Computed values

A slab cut parallel to the (100) plane of GeHfTe (roughly 10 Å in thickness, outermost Ge sites occupied by Sn) was studied in DFT-PBEsol, where its work function Φ equals 4.3 eV.